Calculated properties

Compound & Space group & Method & Result \\
\hline
Ni6HfGe4 & No. 187 & r²SCAN & Ge 4p orbital occupancy per atom 3.1; mean energy of the filled germanium 4p states measured from the Fermi level -4.42 eV \\
SrTlPSe4 & No. 11 & r2SCAN+rVV10 & Tl 6s orbital occupancy per atom 1.9; thallium 6s band centre (filled states only, valence band top at zero) -4.06 eV; Tl 6p orbital occupancy per atom 1.0; P 3p orbital occupancy per atom 3.0; Se 4p orbital occupancy per atom 4.6; selenium 4p band centre (filled states only, valence band top at zero) -1.86 eV \\
MgBi6Ba3Se13 & No. 11 & r2SCAN+rVV10 & Ba 5p orbital occupancy per atom 6.0; barium 5p band centre (filled states only, valence band top at zero) -12.67 eV; Bi 6s orbital occupancy per atom 2.0; bismuth 6s band centre (filled states only, valence band top at zero) -10.37 eV; Bi 6p orbital occupancy per atom 2.3; Se 4p orbital occupancy per atom 4.8 \\
CoZn2F6 & No. 146 & r2SCAN+U & Zn 3d orbital occupancy per atom 10; zinc 3d band centre (filled states only, valence band top at zero) -4.16 eV; Co 3d orbital occupancy per atom 7.1; cobalt 3d band centre (filled states only, valence band top at zero) -2.03 eV; F 2p orbital occupancy per atom 5.8; fluorine 2p band centre (filled states only, valence band top at zero) -3.88 eV \\
InPt2Sr & No. 166 & r²SCAN & Pt 5d orbital occupancy per atom 9.2; mean energy of the filled platinum 5d states measured from the Fermi level -2.84 eV; In 5s orbital occupancy per atom 1.3; mean energy of the filled indium 5s states measured from the Fermi level -6.22 eV; In 5p orbital occupancy per atom 2.3; mean energy of the filled indium 5p states measured from the Fermi level -3.20 eV \\
Nb8LaO14 & No. 55 & r²SCAN & La 5d orbital occupancy per atom 1.0; mean energy of the filled lanthanum 5d states measured from the Fermi level -6.32 eV; La 4f orbital occupancy per atom 0.2; mean energy of the filled lanthanum 4f states measured from the Fermi level -4.58 eV; Nb 4d orbital occupancy per atom 3.2; mean energy of the filled niobium 4d states measured from the Fermi level -4.36 eV \\
ZrY2LaN4 & No. 10 & r²SCAN & La 5d orbital occupancy per atom 1.6; mean energy of the filled lanthanum 5d states measured from the Fermi level -3.44 eV; La 4f orbital occupancy per atom 0.2; mean energy of the filled lanthanum 4f states measured from the Fermi level -2.74 eV; Y 4d orbital occupancy per atom 1.5; mean energy of the filled yttrium 4d states measured from the Fermi level -3.28 eV \\
NbPd9In2 & P4/mmm & r²SCAN & Nb 4d orbital occupancy per atom 3.9; mean energy of the filled niobium 4d states measured from the Fermi level -3.23 eV; Pd 4d orbital occupancy per atom 9.3; mean energy of the filled palladium 4d states measured from the Fermi level -2.82 eV; In 5s orbital occupancy per atom 1.2; mean energy of the filled indium 5s states measured from the Fermi level -5.79 eV \\
RuWVNb & No. 216 & r²SCAN & Ru 4d orbital occupancy per atom 7.2; mean energy of the filled ruthenium 4d states measured from the Fermi level -3.37 eV \\
Pd5MgAs2 & No. 12 & r²SCAN & Pd 4d orbital occupancy per atom 9.3; mean energy of the filled palladium 4d states measured from the Fermi level -3.06 eV; As 4s orbital occupancy per atom 1.7; mean energy of the filled arsenic 4s states measured from the Fermi level -11.67 eV; As 4p orbital occupancy per atom 3.5; mean energy of the filled arsenic 4p states measured from the Fermi level -4.60 eV \\
CsRuS2O8 & No. 12 & r²SCAN & O 2p orbital occupancy per atom 4.9; oxygen 2p band centre (filled states only, valence band top at zero) -5.09 eV \\
Cr2MnPbO8 & No. 12 & r2SCAN+U & Pb 6s orbital occupancy per atom 1.9; lead 6s band centre (filled states only, valence band top at zero) -5.99 eV; Pb 6p orbital occupancy per atom 0.7; lead 6p band centre (filled states only, valence band top at zero) -4.33 eV; Mn 3d orbital occupancy per atom 5.1; manganese 3d band centre (filled states only, valence band top at zero) -2.34 eV \\
Ga3Lu & No. 221 & r²SCAN & Lu 5d orbital occupancy per atom 2.6; mean energy of the filled lutetium 5d states measured from the Fermi level -2.99 eV; Lu 4f orbital occupancy per atom 14; mean energy of the filled lutetium 4f states measured from the Fermi level -4.85 eV; Ga 4s orbital occupancy per atom 1.0; mean energy of the filled gallium 4s states measured from the Fermi level -6.29 eV \\
RuPd7Pt4 & P-3m1 & r²SCAN & Ru 4d orbital occupancy per atom 7.1; mean energy of the filled ruthenium 4d states measured from the Fermi level -2.84 eV; Pd 4d orbital occupancy per atom 9.2; mean energy of the filled palladium 4d states measured from the Fermi level -2.76 eV; Pt 5d orbital occupancy per atom 8.9; mean energy of the filled platinum 5d states measured from the Fermi level -3.26 eV \\
In5ScY4 & No. 123 & r²SCAN & Y 4d orbital occupancy per atom 2.1; mean energy of the filled yttrium 4d states measured from the Fermi level -2.02 eV; Sc 3d orbital occupancy per atom 1.9; mean energy of the filled scandium 3d states measured from the Fermi level -1.74 eV; In 5s orbital occupancy per atom 1.2; mean energy of the filled indium 5s states measured from the Fermi level -5.99 eV \\
Ga3CuSc4 & No. 166 & r²SCAN & Ga 4p orbital occupancy per atom 2.6; mean energy of the filled gallium 4p states measured from the Fermi level -2.46 eV \\
SnRhLa & No. 62 & r²SCAN & La 5d orbital occupancy per atom 2.2; mean energy of the filled lanthanum 5d states measured from the Fermi level -2.52 eV; La 4f orbital occupancy per atom 0.2; mean energy of the filled lanthanum 4f states measured from the Fermi level -1.93 eV; Rh 4d orbital occupancy per atom 8.4; mean energy of the filled rhodium 4d states measured from the Fermi level -2.51 eV \\
CrAlGa2Se6 & No. 15 & r²SCAN & Ga 4s orbital occupancy per atom 1.0; gallium 4s band centre (filled states only, valence band top at zero) -7.66 eV; Ga 4p orbital occupancy per atom 1.7; Al 3p orbital occupancy per atom 1.8; Cr 3d orbital occupancy per atom 4.7; chromium 3d band centre (filled states only, valence band top at zero) -2.38 eV \\
Pb2OF2 & No. 137 & r²SCAN & Pb 6s orbital occupancy per atom 1.8; lead 6s band centre (filled states only, valence band top at zero) -5.13 eV; Pb 6p orbital occupancy per atom 0.9; lead 6p band centre (filled states only, valence band top at zero) -2.56 eV; O 2p orbital occupancy per atom 4.9; oxygen 2p band centre (filled states only, valence band top at zero) -1.76 eV \\
LaPt2Zn & Pmmn & r²SCAN & Zn 3d orbital occupancy per atom 10; mean energy of the filled zinc 3d states measured from the Fermi level -7.37 eV \\
Ag2Cs2Se3 & No. 15 & r2SCAN+rVV10 & Cs 5p orbital occupancy per atom 6.0; cesium 5p band centre (filled states only, valence band top at zero) -9.20 eV; Ag 4d orbital occupancy per atom 9.8; silver 4d band centre (filled states only, valence band top at zero) -4.09 eV; Se 4p orbital occupancy per atom 4.8; selenium 4p band centre (filled states only, valence band top at zero) -2.70 eV \\
AuRhBaP & No. 129 & r²SCAN & Ba 5p orbital occupancy per atom 6.0; mean energy of the filled barium 5p states measured from the Fermi level -14.03 eV; Rh 4d orbital occupancy per atom 8.3; mean energy of the filled rhodium 4d states measured from the Fermi level -3.77 eV; Au 5d orbital occupancy per atom 9.8; mean energy of the filled gold 5d states measured from the Fermi level -4.42 eV \\
Cu10Ge3 & No. 173 & r²SCAN & Cu 3d orbital occupancy per atom 9.8; mean energy of the filled copper 3d states measured from the Fermi level -3.47 eV; Ge 4s orbital occupancy per atom 1.5; mean energy of the filled germanium 4s states measured from the Fermi level -9.56 eV; Ge 4p orbital occupancy per atom 3.6; mean energy of the filled germanium 4p states measured from the Fermi level -4.37 eV \\
NbTlCs2S4 & No. 12 & r2SCAN+rVV10 & Cs 5p orbital occupancy per atom 6.0; cesium 5p band centre (filled states only, valence band top at zero) -7.62 eV; Tl 6s orbital occupancy per atom 1.9; thallium 6s band centre (filled states only, valence band top at zero) -3.73 eV; Tl 6p orbital occupancy per atom 1.0; Nb 4d orbital occupancy per atom 3.9 \\
MoTa2Ti2 & No. 12 & r²SCAN & Ti 3d orbital occupancy per atom 2.8; mean energy of the filled titanium 3d states measured from the Fermi level -1.29 eV; Ta 5d orbital occupancy per atom 4.0; mean energy of the filled tantalum 5d states measured from the Fermi level -1.81 eV; Mo 4d orbital occupancy per atom 5.5; mean energy of the filled molybdenum 4d states measured from the Fermi level -1.92 eV \\
Cu3PtY3 & No. 44 & r²SCAN & Y 4d orbital occupancy per atom 2.1; mean energy of the filled yttrium 4d states measured from the Fermi level -2.22 eV; Pt 5d orbital occupancy per atom 9.1; mean energy of the filled platinum 5d states measured from the Fermi level -3.68 eV; Cu 3d orbital occupancy per atom 9.7; mean energy of the filled copper 3d states measured from the Fermi level -3.21 eV \\
C7H8Cu2N16 & No. 2 & r2SCAN+rVV10 & H 1s orbital occupancy per atom 0.7; hydrogen 1s band centre (filled states only, valence band top at zero) -7.16 eV \\
CrCaO3 & No. 2 & r2SCAN+U & Cr 3d orbital occupancy per atom 3.9; chromium 3d band centre (filled states only, valence band top at zero) -3.32 eV; O 2p orbital occupancy per atom 5.0; oxygen 2p band centre (filled states only, valence band top at zero) -3.26 eV \\
ordered TiGe0.5Si0.5 & No. 38 & r²SCAN & Si 3p orbital occupancy per atom 3.0; mean energy of the filled silicon 3p states measured from the Fermi level -3.96 eV \\
NiBiCaO5 & No. 14 & r2SCAN+U & O 2p orbital occupancy per atom 5.0; oxygen 2p band centre (filled states only, valence band top at zero) -2.30 eV \\
Au6SiBi2 & No. 225 & r²SCAN & Au 5d orbital occupancy per atom 9.7; mean energy of the filled gold 5d states measured from the Fermi level -4.70 eV; Si 3p orbital occupancy per atom 3.1; mean energy of the filled silicon 3p states measured from the Fermi level -4.33 eV; Bi 6s orbital occupancy per atom 2.0; mean energy of the filled bismuth 6s states measured from the Fermi level -11.14 eV \\
Al4GaBa2Ge3 & No. 115 & r²SCAN & Ba 5p orbital occupancy per atom 5.9; mean energy of the filled barium 5p states measured from the Fermi level -14.19 eV; Ga 4s orbital occupancy per atom 1.2; mean energy of the filled gallium 4s states measured from the Fermi level -6.29 eV; Ga 4p orbital occupancy per atom 2.4; mean energy of the filled gallium 4p states measured from the Fermi level -3.02 eV \\